{"formula": "Pd3Te2", "sg": "Cmcm", "xc": "r2SCAN, harmonic", "r2SCAN wavenumber of the lowest Γ-point optical phonon (negative when imaginary) [1/cm]": 41, "largest vibrational wavenumber at the Brillouin-zone centre (r2SCAN, LO shift omitted) [1/cm]": 177, "lowest r2SCAN vibrational frequency among modes that double the unit cell (negative for an imaginary mode) [1/cm]": 30, "phonon ω_min (r2SCAN, negative if imaginary, else 0) [1/cm]": 0, "r²SCAN maximum phonon frequency ω_max [1/cm]": 178, "mode-averaged phonon frequency ω_avg from the r2SCAN meta-GGA [1/cm]": 103}
{"formula": "cobalt beryllium silicide (Co₆BeSi₁₂)", "sg": "C2/m", "case": "element: Be", "xc": "r2SCAN, harmonic", "r2SCAN wavenumber of the lowest Γ-point optical phonon (negative when imaginary) [1/cm]": 81, "largest vibrational wavenumber at the Brillouin-zone centre (r2SCAN, LO shift omitted) [1/cm]": 467, "lowest r2SCAN vibrational frequency among modes that double the unit cell (negative for an imaginary mode) [1/cm]": 48, "phonon ω_min (r2SCAN, negative if imaginary, else 0) [1/cm]": 0, "r²SCAN maximum phonon frequency ω_max [1/cm]": 472, "mode-averaged phonon frequency ω_avg from the r2SCAN meta-GGA [1/cm]": 300}
{"formula": "arsenic pentafluoride", "sg": "I4/m", "xc": "r2SCAN+rVV10, harmonic", "r2SCAN wavenumber of the lowest Γ-point optical phonon (negative when imaginary) [1/cm]": -99, "largest vibrational wavenumber at the Brillouin-zone centre (r2SCAN, LO shift omitted) [1/cm]": 773, "lowest r2SCAN vibrational frequency among modes that double the unit cell (negative for an imaginary mode) [1/cm]": -89, "phonon ω_min (r2SCAN, negative if imaginary, else 0) [1/cm]": -99, "r²SCAN maximum phonon frequency ω_max [1/cm]": 823}
{"formula": "thorium vanadium oxide (ThVO₄)", "sg": "I4₁/amd", "xc": "harmonic phonons (r2SCAN, with PBEsol+U's Born charges)", "r2SCAN wavenumber of the lowest Γ-point optical phonon (negative when imaginary) [1/cm]": 46, "largest vibrational wavenumber at the Brillouin-zone centre (r2SCAN, LO shift omitted) [1/cm]": 822, "lowest r2SCAN vibrational frequency among modes that double the unit cell (negative for an imaginary mode) [1/cm]": 42, "phonon ω_min (r2SCAN, negative if imaginary, else 0) [1/cm]": 0, "r²SCAN maximum phonon frequency ω_max [1/cm]": 866, "mode-averaged phonon frequency ω_avg from the r2SCAN meta-GGA [1/cm]": 340}
{"formula": "lanthanum trifluoride", "sg": "Pm-3n", "xc": "r2SCAN, harmonic", "r2SCAN wavenumber of the lowest Γ-point optical phonon (negative when imaginary) [1/cm]": 132, "largest vibrational wavenumber at the Brillouin-zone centre (r2SCAN, LO shift omitted) [1/cm]": 538, "lowest r2SCAN vibrational frequency among modes that double the unit cell (negative for an imaginary mode) [1/cm]": 71, "phonon ω_min (r2SCAN, negative if imaginary, else 0) [1/cm]": 0, "r²SCAN maximum phonon frequency ω_max [1/cm]": 538, "mode-averaged phonon frequency ω_avg from the r2SCAN meta-GGA [1/cm]": 231}
{"formula": "Hf3CdB4", "sg": "P-6m2", "xc": "r2SCAN, harmonic", "r2SCAN wavenumber of the lowest Γ-point optical phonon (negative when imaginary) [1/cm]": 71, "largest vibrational wavenumber at the Brillouin-zone centre (r2SCAN, LO shift omitted) [1/cm]": 800, "lowest r2SCAN vibrational frequency among modes that double the unit cell (negative for an imaginary mode) [1/cm]": 25, "phonon ω_min (r2SCAN, negative if imaginary, else 0) [1/cm]": 0, "r²SCAN maximum phonon frequency ω_max [1/cm]": 800, "mode-averaged phonon frequency ω_avg from the r2SCAN meta-GGA [1/cm]": 380}
{"formula": "strontium zirconium oxide (Sr₃Zr₂O₇)", "sg": "I4/mmm", "xc": "r2SCAN, harmonic", "r2SCAN wavenumber of the lowest Γ-point optical phonon (negative when imaginary) [1/cm]": -32, "largest vibrational wavenumber at the Brillouin-zone centre (r2SCAN, LO shift omitted) [1/cm]": 724, "lowest r2SCAN vibrational frequency among modes that double the unit cell (negative for an imaginary mode) [1/cm]": -146, "phonon ω_min (r2SCAN, negative if imaginary, else 0) [1/cm]": -146, "r²SCAN maximum phonon frequency ω_max [1/cm]": 845}
{"formula": "rubidium niobate", "sg": "Fd-3m", "xc": "r2SCAN, harmonic", "r2SCAN wavenumber of the lowest Γ-point optical phonon (negative when imaginary) [1/cm]": -126, "largest vibrational wavenumber at the Brillouin-zone centre (r2SCAN, LO shift omitted) [1/cm]": 827, "lowest r2SCAN vibrational frequency among modes that double the unit cell (negative for an imaginary mode) [1/cm]": -108, "phonon ω_min (r2SCAN, negative if imaginary, else 0) [1/cm]": -126, "r²SCAN maximum phonon frequency ω_max [1/cm]": 842}
{"formula": "Os5Ir2B7", "sg": "P-6m2", "xc": "r2SCAN, harmonic", "r2SCAN wavenumber of the lowest Γ-point optical phonon (negative when imaginary) [1/cm]": 56, "largest vibrational wavenumber at the Brillouin-zone centre (r2SCAN, LO shift omitted) [1/cm]": 719, "lowest r2SCAN vibrational frequency among modes that double the unit cell (negative for an imaginary mode) [1/cm]": 29, "phonon ω_min (r2SCAN, negative if imaginary, else 0) [1/cm]": 0, "r²SCAN maximum phonon frequency ω_max [1/cm]": 724, "mode-averaged phonon frequency ω_avg from the r2SCAN meta-GGA [1/cm]": 374}
{"formula": "Pb2Ta2O7", "sg": "Cmc21", "xc": "r2SCAN, harmonic", "r2SCAN wavenumber of the lowest Γ-point optical phonon (negative when imaginary) [1/cm]": 37, "largest vibrational wavenumber at the Brillouin-zone centre (r2SCAN, LO shift omitted) [1/cm]": 857, "lowest r2SCAN vibrational frequency among modes that double the unit cell (negative for an imaginary mode) [1/cm]": 19, "phonon ω_min (r2SCAN, negative if imaginary, else 0) [1/cm]": 0, "r²SCAN maximum phonon frequency ω_max [1/cm]": 893, "mode-averaged phonon frequency ω_avg from the r2SCAN meta-GGA [1/cm]": 303}
{"formula": "copper zinc telluride (Cu₃ZnTe₄)", "sg": "I-42m", "xc": "r2SCAN+rVV10, harmonic", "r2SCAN wavenumber of the lowest Γ-point optical phonon (negative when imaginary) [1/cm]": 59, "largest vibrational wavenumber at the Brillouin-zone centre (r2SCAN, LO shift omitted) [1/cm]": 196, "lowest r2SCAN vibrational frequency among modes that double the unit cell (negative for an imaginary mode) [1/cm]": 34, "phonon ω_min (r2SCAN, negative if imaginary, else 0) [1/cm]": 0, "r²SCAN maximum phonon frequency ω_max [1/cm]": 199, "mode-averaged phonon frequency ω_avg from the r2SCAN meta-GGA [1/cm]": 128}
{"formula": "cesium copper hafnium sulfide (CsCuHfS₃)", "sg": "Cmcm", "xc": "r2SCAN, harmonic", "r2SCAN wavenumber of the lowest Γ-point optical phonon (negative when imaginary) [1/cm]": 46, "largest vibrational wavenumber at the Brillouin-zone centre (r2SCAN, LO shift omitted) [1/cm]": 346, "lowest r2SCAN vibrational frequency among modes that double the unit cell (negative for an imaginary mode) [1/cm]": 28, "phonon ω_min (r2SCAN, negative if imaginary, else 0) [1/cm]": 0, "r²SCAN maximum phonon frequency ω_max [1/cm]": 346, "mode-averaged phonon frequency ω_avg from the r2SCAN meta-GGA [1/cm]": 175}